Simulation summary

- Rh (Fm-3m), Ir on Rh's site at the 1/2⟨110⟩ edge dislocation, Burgers vector 1/2⟨110⟩, line along ⟨112⟩, glide plane (111), one defect per 9.3 Å of line: PBEsol shortest interatomic distance to Ir in the bulk crystal 2.67 angstrom, Löwdin partial charge of Ir in bulk material 0.24 e
- an extra Ir atom in amorphous HfSiO4, charge -1, mean over cells' lowest sites: r2SCAN (remark: this method missed its lab check; a learned potential made the glass) NN distance around Ir 2.02 angstrom